According to r²SCAN, V3CrIr6 (space group P21/m) has a formation energy per atom of -0.48 eV atom⁻¹. According to r²SCAN, hexagonal Bi2Ti7 (space group P-62m, #189) has a formation energy per atom of -0.08 eV atom⁻¹. At the r²SCAN level, monoclinic Nb2Sc3C4 (space group C2/m, #12) shows a formation energy per atom of -0.66 eV atom⁻¹. According to r²SCAN, AgTe2O6 (space group P-31m) has a formation energy per atom of -0.77 eV atom⁻¹. According to r²SCAN, monoclinic TlK2Rb3F6 (space group C2/m, #12) has a formation energy per atom of -2.71 eV atom⁻¹. At the r²SCAN level, cadmium chlorapatite (Cd5P3O12Cl) shows a formation energy per atom of -2.01 eV atom⁻¹. At the r²SCAN+rVV10 level, tetragonal La2AsTe (space group P4/mmm, #123) shows a formation energy per atom of -1.83 eV atom⁻¹. According to r²SCAN, tetragonal In2PdMg8 (space group I4/mmm, #139) has a formation energy per atom of -0.23 eV atom⁻¹.